cubic perovskite BaZrO3, under +4.5% shear between [110] and [001] / HSE06+BSE / refractive index at 589 nm with excitons: 2.263